First-principles data

cubic hafnium(IV) nitride, +1.2% [111] uniaxial strain by HISS => computed band gap 2.4 eV; vs expt.: unstrained Hf3N4 (cubic Th3P4 type, I-43d): band gap 1.8 eV (nearly direct; spectroscopy combined with theory, soft X-ray spectroscopy)
cubic Fe2HfGe (No. 225) by LDA (remark: doubtful: the gap is so narrow that the bands may be crossed or inverted) => computed band gap 0.0 eV